First-principles data

I4/mcm CoSn2(101) on P63mc AlN(10-10), fit 3
functional: r2SCAN+rVV10
remark: this method failed a lab check: work of separation
work of separation (WoS): 1.43 J m-2

TiSi2(111) [Fddd]/hexagonal AlN(10-10) interface
functional: r2SCAN+rVV10
shortest nearest-neighbor distance across the interface: 1.80 Å
interface dipole Δ: 1.06 eV

Pm-3m Rb3AuO(110) on P-4m2 HgCdTe2(100) [zincblende (110)]
functional: r2SCAN+rVV10 with HSE06 band edges
E_v(Rb3AuO) - E_v(HgCdTe2): 0.308 eV
E_c(Rb3AuO) - E_c(HgCdTe2): 0.848 eV

fcc Pt(110)/monoclinic ZrTe3(10-1) interface, fit 4
functional: r2SCAN+rVV10
work of separation (WoS): 2.38 J m-2
shortest nearest-neighbor distance across the interface: 2.51 Å
work function difference (Pt minus ZrTe3): 0.826 eV

Li2Mg2Ga in Cmcm
functional: r2SCAN
magnetization M: 0.00 μB/atom

P-421m BaS3(001) on P-4m2 HgCdTe2(100) [zincblende (110)]
functional: r2SCAN+rVV10 with HSE06 band edges
E_v(BaS3) - E_v(HgCdTe2): -1.52 eV
E_c(BaS3) - E_c(HgCdTe2): 0.502 eV

tetragonal MoO2(101)/C15 ZrW2(110) interface, fit 2
functional: r2SCAN+rVV10
work of separation (WoS): 4.26 J m-2
shortest nearest-neighbor distance across the interface: 1.95 Å

tetragonal ZrO2(001)/pyrochlore Ca2Ta2O7(110) interface, fit 3
functional: r2SCAN+rVV10
work of separation (WoS): 1.23 J m-2
shortest nearest-neighbor distance across the interface: 2.00 Å
interface dipole Δ: 1.13 eV

Cu2SiS3 in Cmc21, orthorhombic
functional: r2SCAN
mean atomic volume: 17.4 Å^3/atom

In0.125Ga0.875As0.125P0.875/Al0.25Ga0.75As on GaAs(001)
functional: HSE06 with spin–orbit coupling
E_c(Al0.25Ga0.75As) - E_c(In0.125Ga0.875As0.125P0.875): -0.0129 eV
E_v(In0.125Ga0.875As0.125P0.875) - E_v(Al0.25Ga0.75As): -0.135 eV
calculated E_g(In0.125Ga0.875As0.125P0.875): 1.77 eV
calculated E_g(Al0.25Ga0.75As): 1.62 eV

cubic YPd3(100)/tetragonal TiSb2(110) interface
functional: r2SCAN+rVV10
work of separation (WoS): 2.87 J m-2
shortest nearest-neighbor distance across the interface: 2.48 Å
work function difference (YPd3 minus TiSb2): 0.0735 eV

C2/c Ta2O5(111) on Pca21 HfO2(100), fit 2
functional: r2SCAN+rVV10 with HSE06 band edges
E_v(Ta2O5) - E_v(HfO2): 0.495 eV
E_c(Ta2O5) - E_c(HfO2): -0.859 eV